Simulation summary

fluorinated wurtzite ZnO(10-10), with 11.9 F per nm², surface Zn atom (bonded to 2 O and F, and to 2 F of the adsorbate; 2.5 Å below the adsorbate-free surface's top heavy atom) beside reacted NF3 (split into NO (with O from the slab, with no bond to the surface) and 3 × F (on Zn)), coverage 0.75 per nm²
functional: PBEsol ΔSCF on r2SCAN+rVV10 geometries
remark: its lab check passed, but had no case like this; the surface is metastable, as it has a lower form; other products may be lower
core-level Zn 2p3/2 binding-energy shift (relative to the substrate's own line): 0.63 eV